First-principles data

Zr2TiCo2Si3 (Cmc21) / HISS / theoretical band gap Eg 0.0 eV
MnPd3Zn4 (P4/mmm, no. 123), +2% equibiaxial strain in (001) / TASK / magnetic moment per atom 0.5 μB/atom
TiNb2MoO6 (R3, no. 146) / MS-PBEl / electronic DOS in a window of about ±0.2 eV centered on the Fermi energy 0.200 states/eV per atom / spin polarisation of the electronic states near the Fermi level 77.44 % / largest local spin magnetic moment μ_spin 0.830 Bohr magnetons
In3Al4As6Sb (Imm2, no. 44) / HSE06 / density 4.680 g cm⁻³ / mean nearest-neighbour (NN) spacing 2.535 Å / unit-cell edge length a 4.180 Å / b lattice parameter 4.191 Å / unit-cell edge length c 41.47 Å / mean distance d_avg of the 4 nearest atoms from the In site 2.644 Å
Ag3NbP2Cl2 (Fmm2) / LDA / enthalpy of formation -0.3 eV/atom
Sn5S2SeTe2 (R-3m, no. 166), +1.6% equibiaxial strain in (0001) / r²SCAN / volume per atom 28 A^3/atom
rock-salt ZnS (Fm-3m), -0.8% biaxial strain in the (001) plane / r²SCAN / strong-absorption onset (α = 10 μm⁻¹) 2.990 eV / reflectivity at 589 nm 27.86 % / optical constant n at 589 nm 3.236 / imaginary part of the refractive index at 589 nm 0.000 / optical constant n at 193 nm 1.814 / imaginary part of the refractive index at 193 nm 2.463 [measured: unstrained ZnS (phase not stated): refractive index 2.36 (optical region)]
GeF4 (C2/c, no. 15), +3% equibiaxial strain in (010) / GAM / conduction-band effective mass 0.77 m_e